DFT results

| Crystal | Symmetry | Method | Result |
|---|---|---|---|
| MnFeB$_2$ | No. 11 | r2SCAN | nearest-neighbour spacing d(B–B) 1.78 Å; Fe–B nearest-neighbor distance 2.15 Å; Mn–B nearest-neighbor distance 2.16 Å |
| FeMoSbO$_6$ | No. 102 | r²SCAN+U | Mo–O nearest-neighbor distance 1.92 Å; Sb–O nearest-neighbor distance 1.96 Å; Fe–O nearest-neighbor distance 2.03 Å |